{"formula": "H-passivated 4H-SiC(000-1), one H per surface C, after H→I exchange of 3.1 atoms per nm²", "case": "0.98 nm² cell", "xc": "r2SCAN+rVV10", "remark": "on the hexagonally stacked one of this polytype's two terraces; this method missed its lab check on level shifts", "highest occupied level of the slab's upper half (relative to vacuum) [eV]": -5.18, "lowest unoccupied level of the slab's upper half (relative to vacuum) [eV]": -2.45}
{"formula": "GaN(0001) after 1.9 HF per nm² adsorb on a surface having three Ga–NH2 and one Ga–NH3 per four top-layer Ga atoms", "case": "1.05 nm² cell", "xc": "r2SCAN+rVV10", "remark": "the polar slab has an unscreened field", "highest occupied level of the slab's upper half (relative to vacuum) [eV]": -4.99, "lowest unoccupied level of the slab's upper half (relative to vacuum) [eV]": -1.50}
{"formula": "hydroxylated α-Al2O3(1-102), with 4.1 terminal OH and 4.1 bridging OH per nm², after adsorbing 3.3 HCl per nm²", "case": "1.22 nm² cell", "xc": "r2SCAN+rVV10", "remark": "the starting surface has a lower form", "highest occupied level of the slab's upper half (relative to vacuum) [eV]": -6.93, "lowest unoccupied level of the slab's upper half (relative to vacuum) [eV]": -1.47}
{"formula": "hydroxylated tetragonal SrTiO3(001) (SrO termination, reconstructed) with Sr-Sr bridging OH and lattice OH, after replacing 1.7 OH per nm² with F", "case": "1.21 nm² cell", "xc": "HSE06//r2SCAN+rVV10", "highest occupied level of the slab's upper half (relative to vacuum) [eV]": -6.22, "lowest unoccupied level of the slab's upper half (relative to vacuum) [eV]": -2.53}
{"formula": "hydroxylated bixbyite Y2O3(111), with 3.1 bridging OH per nm², after adsorbing 0.5 HCl per nm²", "case": "1.94 nm² cell", "xc": "HSE06//r2SCAN+rVV10", "highest occupied level of the slab's upper half (relative to vacuum) [eV]": -6.11, "lowest unoccupied level of the slab's upper half (relative to vacuum) [eV]": -1.11}
{"formula": "rearranged, otherwise bare β-Si3N4(0001) slab with Cl adatoms at an areal density of 4.0 nm⁻²", "case": "1.50 nm² cell", "xc": "HSE06//r2SCAN+rVV10", "remark": "a rebuilt layer, which a real surface needn't reach", "highest occupied level of the slab's upper half (relative to vacuum) [eV]": -6.53, "lowest unoccupied level of the slab's upper half (relative to vacuum) [eV]": -4.14}